Simulation summary

1. Cs2ZrBr3I3 (R3m, #160), neutral V(Zr), 36-atom cell: DFT (r2SCAN) net spin magnetic moment per cell 2 μB, largest atomic spin magnetic moment 0.645 μB
2. CdHgSSe (Pmm2, #25), neutral S(Hg), 32-atom cell: DFT-PBEsol mean outward NN displacement Δr around the defect -0.107 Å, max. displacement of host atoms 0.631 Å